Compound, Symmetry, Method, Remark, Mixing enthalpy with respect to Pnma ZrTe and Pnma ZrS [meV/atom]
ordered ZrTe₀.₂₅S₀.₇₅, "Pmm2, orthorhombic", MACE-MPA-0 (machine-learned potential), doubtful: the cell and its end members may not have kept one structure, 82.86